Calculations on the (1 0 0) surface plane of VCoSi [Pnma, orthorhombic] (thickness t = 8.9 Å) with DFT (PBE) yield a surface formation energy of 3.11 J/m2.

Calculations on a neutral vacant N site (next to 1 Al, 1 Ga and 2 In) in InGa3Al2N6 [Cm, monoclinic] (36 atoms/cell) with DFT (PBE) yield a calculated largest spacing between adjacent energy levels near the Fermi level of 2.191 eV and a calculated HOMO-LUMO energy gap ΔE_HL of 0.000 eV.

With PET-MAD-S 1.6 (machine-learned potential), we obtain for In incorporated on the Si sublattice (site 3 of 4) in Ba3SrSi8 [C2/m, monoclinic] (substituted fraction x = 1/24) an energy of substitution of -0.09 eV.

With rev-vdW-DF2, we obtain for As substituting for Te (site 2 of 3) in WMoSeTe3 [P3m1] (1 in 12) an a of 3.467 Å, a unit cell dimension c of 13.67 Å, an average nearest-neighbor distance at the 3-coordinate dopant site of 2.556 Å and a relative change in volume per atom of -1.510 %.

With PET-MAD-S 1.6 (machine-learned potential), we obtain for W2HfTiO8 [Pmmm] an atomic volume of 11.3 Å^3/atom.

Calculations on Br incorporated on the Se sublattice in Sc2CuS3Se [P-6m2, hexagonal] (substituted fraction x = 1/4) with DFT-LDA (remark: doubtful: it includes the strain energy of another functional's geometry) yield an energy of substitution of 0.08 eV.

Calculations on a neutral Ge vacancy (next to 3 Ge and 1 Si) in Ge5Si [Cm] (30-atom cell, Si-rich) with PET-OMat-S (machine-learned potential) yield a formation enthalpy of 2.68 eV.

Calculations on the (11-20) surface of SnSiGe2 [R3m] (4.2 Å film, hydrogen-capped) with PET-OMat-S (machine-learned potential) yield a surface energy referenced to the bulk and molecular H2 of 0.175 J/m2.

With DFT (PBE), we obtain for BeZn5O6 [P31m] a conduction-band effective mass of 0.21 m₀.

Calculations on a neutral Se vacancy (site 5 of 6) in HfZrSnSe6 [P3m1] (36-atom cell, from the pure elements) with PET-OMat-S+D3(BJ) (machine-learned potential) yield a formation enthalpy of 3.45 eV.

With DFT (PBEsol), we obtain for the (110) surface of L10 NiFe [P4/mmm] (3.5 Å film) a mean density of states in a window of roughly ±0.2 eV centred on E_F of 1.036 states/eV per atom, a spin polarization near the Fermi level of -63.45 % and a maximum local spin moment of 2.841 Bohr magnetons.

Calculations on neutral antisite Fe on the Ag sublattice in Fe3Ag [Pm-3m, cubic] (Fe-rich case, periodic cell with 32 atoms) with r2SCAN meta-GGA yield a formation enthalpy of 0.41 eV.

Calculations on the (1 0 0) surface plane of rutile (TiO2) (thickness t = 6.9 Å) with DFT-LDA yield a surface formation energy of 1.27 J/m2. Experimentally, TiO2 (rutile, P42/mnm) has a mean surface energy of 2.2 J/m² (surface enthalpy).

With r2SCAN meta-GGA, we obtain for vanadium incorporated on the Sc sublattice in NiAs-type ScTe (+1% biaxial strain in the (0001) plane, 1/18 doping) a mean density of states in a window of roughly ±0.4 eV centred on E_F of 0.676 states/eV per atom, a spin polarization near the Fermi level of 3.76 %, a total magnetization of the cell of 2.87 Bohr magnetons and a maximum local spin moment of 2.552 Bohr magnetons.

Calculations on monoclinic HfO2 [P21/c] with HSE06 hybrid DFT yield a calculated largest spacing between adjacent energy levels near the Fermi level of 5.692 eV and a calculated HOMO-LUMO energy gap ΔE_HL of 5.692 eV. As measured, it has a band gap of 6.0 eV (monoclinic, approximate).

Calculations on the (1 0 0) surface plane of MgSiO3 [C2/m, monoclinic] (thickness t = 6.3 Å) with rigid-ion Morse (force field) yield a surface formation energy of 0.87 J/m2.